First-principles data

* Mo<sub>4</sub>Cu<sub>3</sub> (Fmmm): hybrid DFT (HSE06) calculated VBM–CBM gap 0.00 eV
* HfZr3Se12 (Cm), +3% uniaxial strain along [010], other dimensions held: DFT (r2SCAN) (remark: doubtful) conduction-band effective mass 0.49 mₑ
* SnMoS<sub>4</sub>, two-dimensional structure: hybrid DFT (HSE06) CBM depth below vacuum 5.80 eV
* FePtAuCu (I-4m2): EAM (force field) C44 77.37 GPa, Poisson's ratio (Hill) 0.372, polycrystalline longitudinal elastic wave velocity v<sub>l</sub> 3.930 km s⁻¹, v<sub>t</sub> (polycrystal) 1.775 km s⁻¹, θ<sub>D</sub> from elastic constants 250.7 K
* Ti<sub>2</sub>PSb (P6<sub>3</sub>/mmc): vdW-DF2 electronic DOS in a window of about ±0.2 eV centered on the Fermi energy 0.494 states/eV per atom
* Nb<sub>2</sub>Mo<sub>2</sub>CN<sub>3</sub> (P3m1): revTPSS electronic DOS in a window of about ±0.2 eV centered on the Fermi energy 0.373 states/eV per atom
* Sn<sub>5</sub>Se<sub>5</sub>S (Cm): SOGGA volume per atom 25.9 A^3/atom
* Ba<sub>2</sub>MnP<sub>2</sub>O<sub>8</sub> (C2/m), (001) plane strained biaxially by +1.6%, remaining dimensions unchanged: DFT (r2SCAN) magnetization M 0.38 Bohr magnetons per atom